[DFT-PBEsol] AlSb (F-43m), Na substituting for Al, 1 in 16: substitution energy = 1.7 eV
[DFT-r2SCAN] Cd1 S1 Se5 Zn5 (P3m1), In replacing Zn (site 1 of 5), site fraction 1/15: substitution energy = 1.5 eV
[r²SCAN+SOC] L10 VRh, Ag replacing vanadium, site fraction 1/16: substitution energy = 1.5 eV
[MS-PBEl] Mn1 Rh2 Ti3 (P4/mmm), Zr replacing Ti (14-fold site), site fraction 1/12 (remark: doubtful: it includes the strain energy of another functional's geometry): substitution energy = 0.5 eV
[DFT-PBEsol] ordered Cd0.75Hg0.25Te (Amm2), Se replacing Te (next to 4 Cd), site fraction 1/16: substitution energy = -0.3 eV
[DFT (LDA)] cadmium sulfide (CdS) (R3m), Bi replacing S (site 3 of 3), site fraction 1/12 (remark: doubtful: it includes the strain energy of another functional's geometry): substitution energy = 3.0 eV
[PBEsol+D3(BJ)] GaAl3N2P2 (Cm), C substituting for N (next to 3 Al and 1 Ga), 1 in 8 (remark: doubtful: it includes the strain energy of another functional's geometry): substitution energy = 2.4 eV
[DFT-HSE06] Cu2 Se3 Si1 Te1 Zn1 (Cm), Mg replacing Cu, site fraction 1/8 (remark: doubtful: it includes the strain energy of another functional's geometry): substitution energy = -0.2 eV
[rVV10] GST124 (GeSb2Te4) (R3m), Ag replacing Sb (site 2 of 2), site fraction 1/8: substitution energy = 0.6 eV
[PBEsol+D3(BJ)] Na2 S6 Sn2 Zn1 (Fdd2), Sb replacing Sn, site fraction 1/8 (remark: doubtful: it includes the strain energy of another functional's geometry): substitution energy = 1.3 eV
[DFT-HSE06] O4 Pu1 Sr1 (R-3m), S replacing O (4-fold site), site fraction 1/16 (remark: doubtful: the cells may be in different spin or electronic states, so their differences needn't come from the stated change): substitution energy = 4.0 eV
[MACE-MPA-0 (machine-learned potential)] lanthanum zirconate pyrochlore, Eu replacing La, site fraction 1/8: substitution energy = 1.7 eV